Computed values

A surface Hf atom (bonded to 6 O, and to Cl of the adsorbate; 1.3 Å below the adsorbate-free surface's top heavy atom; one of 4 alike) beside reacted SiCl4 (split into Cl3Si (on Hf and O) and Cl (on Hf)) on pristine (1̄11) facet of m-HfO₂ (adsorbed at an areal density of 0.76/nm²) was studied in HSE06 ΔSCF on r2SCAN+rVV10 geometries (remark: its lab check passed, but had no case like this; other products may be lower; less sure for a transition metal in a compound), where its E_B(Hf 4f7/2) − E_B(substrate Hf 4f7/2) equals 0.13 eV.
A Hf atom (in a molecule with no bond to the surface; bonded to O and 11 C) of intact adsorbed Hf(MeCp)2Me(OMe) on α-cristobalite SiO2(101) with 4.9 single silanols per nm² (coverage 0.61 per nm²) was studied in PBEsol ΔSCF on r2SCAN+rVV10 geometries (remark: not checked against measurements; less sure for a transition metal in a compound), where its core-level Hf 4f7/2 binding-energy shift (relative to Hf bonded to O and 11 C in gaseous Hf(MeCp)2Me(OMe)) equals 0.31 eV.